Simulation summary

Within AMSET in r²SCAN with spin-orbit coupling, α-GeS (temperature: 300, carriers: holes, doping: 19) is found to have a p-type carrier mobility at 300 K computed with AMSET of 31 cm²/(V s), an AMSET-predicted Seebeck coefficient α at n$_h$ = 10¹⁹ cm⁻³ and T = 300 K of 300 μV/K and a p-type PF_max (AMSET, 300 K) of 9.7 μW/(cm K²). In the lab, GeS (Pnma) shows a hole mobility of 90 cm²/(V s) (orthorhombic).
B1 CaSe (temperature: 300, carriers: holes, doping: 19) was studied in AMSET in r²SCAN with spin-orbit coupling, where its p-type carrier mobility at 300 K computed with AMSET equals 25 cm²/(V s), its AMSET-predicted Seebeck coefficient α at n$_h$ = 10¹⁹ cm⁻³ and T = 300 K equals 277 μV/K and its p-type PF_max (AMSET, 300 K) equals 13.9 μW/(cm K²).